Computed values

DFT (LDA) gives cadmium selenide (CdSe) [Fm3̄m] a mean Fermi velocity of 4.628 10⁵ m/s, a shear modulus (Hill average) of 32.53 GPa, a Young's modulus (Hill average) of 85.79 GPa, an elastic constant C11 of 137.6 GPa, an elastic constant C12 of 49.45 GPa and an elastic constant C44 of 26.50 GPa. Measurements on CdSe (P63mc) find a shear modulus of 15.3 GPa and a Young's modulus of 42 GPa.
DFT (LDA) predicts that LiGa3 [Pm-3m] (on the lattice of LiAl3) (remark: doubtful) has a mean Fermi velocity of 12.90 10⁵ m/s.